Simulation summary

AuBi4Te2 (R3m), (0001) facet / r2SCAN+D4 / surface energy per unit area 0.28 J m⁻²
Mg2Ti3Pt23 (Pmmm), (117) facet, slab: large / RPBE / RPBE adsorption energy of H -0.53 eV / RPBE-calculated adsorption energy E_ads for OH -0.56 eV / ΔE(*H) − ΔE(*OH) (GGA-RPBE) 0.03 eV
K24Hg4BiAsTe10 (R3m) / HSE06 / calculated E_g 1.47 eV
LaPd2 (Pnma) / r2SCAN / elongation of the Wulff shape 1.02 / ECS flatness 1.15 / relative area of the most exposed facet family in the Wulff construction 23 % / weighted surface energy of the Wulff shape 1.02 J m⁻² / formation energy at a particle size of 5 nm -0.620 eV atom⁻¹ / sphericity of the equilibrium crystal shape 0.94